Calculated properties

| Formula | Symmetry | expt. | Theory | Remark | Formation energy from the elements [eV atom⁻¹] |
|---|---|---|---|---|---|
| Ga$_2$NP | P$\bar{4}$m2, #115 | - | PBEsol | - | -0.28 |
| MgCdZnS$_3$ | P3m1, #156 | - | r2SCAN+D3(BJ) | doubtful: it includes the strain energy of another functional's geometry | -1.18 |
| LiYSe$_2$ | R$\bar{3}$m, #166 | - | r2SCAN+rVV10 | - | -1.98 |
| rock-salt TiN | Fm$\bar{3}$m, #225 | formation enthalpy -336 kJ/mol (NaCl type, 298 K) | r2SCAN | - | -1.95 |
| ZrTa$_3$C$_4$ | Pmmm, #47 | - | WC | doubtful: it includes the strain energy of another functional's geometry | -0.76 |
| SnO$_2$ | Cc, #9 | SnO2 (tetragonal, P42/mnm): formation enthalpy -580.7 kJ/mol (298 K) | revTPSS | doubtful: it includes the strain energy of another functional's geometry | -1.35 |
| SbAlP$_2$ | P3m1, #156 | - | PBEsol | - | -0.03 |
| TiTaCo$_6$ | P$\bar{6}$m2, #187 | - | BLYP | doubtful: it includes the strain energy of another functional's geometry | -0.17 |